Computed values

At the r2SCAN meta-GGA level, AcScSO6 (P312) shows an enthalpy of formation of -2.52 eV/atom.

According to r2SCAN+D4, BiAgF₄ (I4₁/amd) has an enthalpy of formation of -2.13 eV/atom.

At the GGA-PBEsol level, CoMn₃La₂Ge₄ (C222) shows an enthalpy of formation of -0.50 eV/atom.

According to GGA-PBEsol, CuAl2S3Br (Cm) has an enthalpy of formation of -0.95 eV/atom.

According to rVV10, SnPd₈Ge (C2/m) (remark: doubtful: it includes the strain energy of another functional's geometry) has an enthalpy of formation of -0.22 eV/atom.

At the MS0 level, AlTaMg₂B₈ (P6/mmm) shows an enthalpy of formation of -0.30 eV/atom.

At the PET-OMat-S (machine-learned potential) level, GaZn₂Y₃ (P-3m1) shows an enthalpy of formation of -0.47 eV/atom.

At the GGA-PBEsol level, BeCuGe2As4 (I-42m) shows an enthalpy of formation of -0.04 eV/atom.

In the lab, HfSiO4 (I41/amd) shows a formation enthalpy of -2050.6 kJ/mol (hafnon (zircon structure), 298 K, drop solution calorimetry). According to r2SCAN meta-GGA, hafnon (HfSiO₄) has an enthalpy of formation of -3.53 eV/atom.

At the HSE06 hybrid DFT level, GaLaSiN (P4/nmm) shows an enthalpy of formation of -0.67 eV/atom.

According to MACE-MPA-0 (machine-learned potential), Zr3InB4 (Pmmm) has an enthalpy of formation of -0.75 eV/atom.

According to r2SCAN+D3(BJ), Sb₄Se₄ICl₃ (Cm) has an enthalpy of formation of -0.56 eV/atom.